SiMe3Cl adsorbed on chlorinated rutile TiO2(110), with 2.6 terminal Cl and 2.6 bridging Cl per nm², coverage 0.87 per nm², intact; HSE06-D3//r2SCAN+rVV10 (remark: not checked against measurements; depends on the slab's thickness); ΔE_ads (negative means binding) -0.97 eV
HfCl4 adsorbed on OH/H2O-terminated GaN(0001), 3 OH and 1 H2O per 4 top Ga atoms, coverage 0.95 per nm², intact; rev-vdW-DF2//r2SCAN+rVV10 (remark: not checked against measurements; the slab has an unscreened polarization field; the surface is metastable, as it has a lower form; a bond of the surface opens); ΔE_ads (negative means binding) -1.80 eV
tricarbonyl(1,3-cyclohexadiene)ruthenium adsorbed on α-cristobalite SiO2(101) with 4.9 single silanols per nm², coverage 0.61 per nm², intact; rev-vdW-DF2//r2SCAN+rVV10 (remark: the same calculation in r2SCAN+rVV10 missed its lab check); ΔE_ads (negative means binding) -0.57 eV
TaF5 adsorbed on the clean Rh(111) surface, coverage 1.01 per nm², intact; rev-vdW-DF2 (remark: the same calculation in r2SCAN+rVV10 missed its lab check; counts from the monomer, though the vapour can be largely dimers); ΔE_ads (negative means binding) -0.68 eV
MeSH adsorbed on bare Si(100), with buckled dimers (p(2×2)), coverage 0.85 per nm², intact; r2SCAN+rVV10 (remark: this method missed its lab check; at best metastable, as a reacted form is lower in r2SCAN+rVV10); ΔE_ads (negative means binding) -1.34 eV
tricarbonyl(1,3-cyclohexadiene)ruthenium adsorbed on hydroxylated monoclinic ZrO2(-111), with 4.5 bridging OH per nm², coverage 0.75 per nm², intact; HSE06-D3//r2SCAN+rVV10 (remark: not checked against measurements); ΔE_ads (negative means binding) -0.96 eV
atomic Cl adsorbed on fluorinated MgO(111), with 13.1 bridging F per nm², coverage 1.09 per nm²; HSE06-D3//r2SCAN+rVV10 (remark: not checked against measurements); ΔE_ads (negative means binding) -0.17 eV; adsorption energy with respect to 1/2 Cl2(g) 1.14 eV
CH3NH2(ads) on PtSi(011) (b < a < c setting) with outermost Si layer; optB88-vdW//rev-vdW-DF2 (remark: the same calculation in rev-vdW-DF2 missed its lab check); binding energy to the surface (negative if bound) -1.50 eV; formation energy referenced to gas-phase CH4, NH3 and H2 -0.47 eV